Computed values

| compound | symmetry | method | remark | result |
|---|---|---|---|---|
| C14H11FN2OS | P-1 | r2SCAN+SOC | - | VB spin splitting 0.00 meV; valence-band linear Rashba/Dresselhaus spin-splitting coefficient 0.00 eV Å; SOC-induced conduction-band spin splitting 0.00 meV; conduction-band spin-splitting coefficient α 0.00 eV Å |
| Sr12Ga6Al intermetallic | Im-3, no. 204 | r²SCAN | - | orbital-resolved DOS at EF for Sr 4d (eV⁻¹ per Sr atom) 0.67; orbital-resolved DOS at EF for Ga 4s (eV⁻¹ per Ga atom) 0.032; orbital-resolved DOS at EF for Ga 4p (eV⁻¹ per Ga atom) 1.25; orbital-resolved DOS at EF for Al 3p (eV⁻¹ per Al atom) 1.46 |
| YCu3Ga2 intermetallic | Cmmm, no. 65 | r²SCAN | - | orbital-resolved DOS at EF for Y 4d (eV⁻¹ per Y atom) 0.64; orbital-resolved DOS at EF for Cu 3d (eV⁻¹ per Cu atom) 0.099; orbital-resolved DOS at EF for Ga 4s (eV⁻¹ per Ga atom) 0.029; orbital-resolved DOS at EF for Ga 4p (eV⁻¹ per Ga atom) 0.35 |
| Y3Mg3AuAl2 intermetallic | P-62m, no. 189 | r²SCAN | - | B0 66 GPa |
| RhPt12In3 intermetallic | P4/mmm, no. 123 | r²SCAN | - | avg. Bader vol. (Rh) 13.5 Å^3; avg. Bader vol. (Pt) 16.9 Å^3; avg. Bader vol. (In) 12.7 Å^3 |
| Pr(NH2SO3)3·2H2O | P-1 | r2SCAN+rVV10 | 4f levels left out | slope of Eg versus pressure 105 meV/GPa; calculated slope of Eg versus the natural logarithm of volume -2.74 eV; bulk modulus 26.0 GPa |
| Ti3Mn3Ge2Si | P-62m, no. 189 | r²SCAN | - | magnitude of e²qQ/h at the Mn site 11.1 MHz; frequency of the uppermost Mn NQR line 3.22 MHz; electric field gradient Vzz at Ge -0.35 ×10²¹ V/m²; germanium electric field gradient (EFG) asymmetry parameter 0.00; magnitude of e²qQ/h at the Ge site 1.66 MHz; frequency of the uppermost Ge NQR line 0.276 MHz |
| La3Pd2B2N3 | I4/mmm, no. 139 | r²SCAN | - | electric field gradient Vzz at B -2.22 ×10²¹ V/m²; boron electric field gradient (EFG) asymmetry parameter 0.00; magnitude of e²qQ/h at the B site 2.18 MHz; frequency of the uppermost B NQR line 1.09 MHz |
| chromium tantalum telluride (CrTa2Te6) | P-1, no. 2 | r2SCAN+rVV10 | - | volume dependence of the magnetic moment, ∂ln m/∂ln V 0.85; bulk modulus 25.6 GPa |
| calcium protactinium bromide (CaPaBr6) | C2/m, no. 12 | r2SCAN+rVV10 | - | me* along [101] 2.3 m_0; me* along [10−1] 46 m_0 |
| ordered NpBr1.5Cl1.5 | P-6, no. 174 | r2SCAN+rVV10 | - | total magnetic moment per atom 0.00 μ_B/atom |
| Mg3SeS2 | Cc | r²SCAN | - | valence-band separation Ev1 − Ev2 0.01 eV |
| hafnium zirconium ruthenium boride (HfZr2Ru5B2) | P4/mbm, no. 127 | r²SCAN | - | magnitude of e²qQ/h at the Zr site 21.0 MHz; frequency of the uppermost Zr NQR line 6.22 MHz; electric field gradient Vzz at B 0.09 ×10²¹ V/m²; boron electric field gradient (EFG) asymmetry parameter 0.46; magnitude of e²qQ/h at the B site 0.089 MHz; frequency of the uppermost B NQR line 0.046 MHz |
| Sr2Mg3Bi4 | Cmce | r2SCAN+rVV10 | - | density of states at the Fermi energy 0.26 per eV per atom |
| ErSi | Pnma | r²SCAN | - | CIE 1976 lightness 72; CIELAB a* (+ red, − green) -1; CIELAB yellow-blue coordinate b* -3; chroma in the CIE L*a*b* colour space 3 |
| lanthanum copper oxide (La8Cu3O16) | P1, no. 1 | r²SCAN | - | stiffness coefficient c11 256 GPa; stiffness coefficient c12 110 GPa; stiffness coefficient c13 109 GPa; stiffness coefficient c22 241 GPa; stiffness coefficient c23 63.6 GPa; stiffness coefficient c33 251 GPa |